Computed values

CsTaBr₆ (cesium tantalum bromide) in C2/m by mBEEF => computed smallest direct gap 2.331 eV